DFT results

Crystal & System & Functional & new titanium–chlorine bond length in the product [Å] \\
\hline
hydroxylated (001) surface of anatase TiO2 with 4.7 terminal OH per nm² & etch step *Ti + *OH + HCl(g) + H2O(g) → *Ti-Cl + H2O(g) + H2O(g) (HCl turning OH into H2O, with H2O as the proton's relay), cell area 1.28 nm² & r²SCAN+rVV10 & 2.30 \\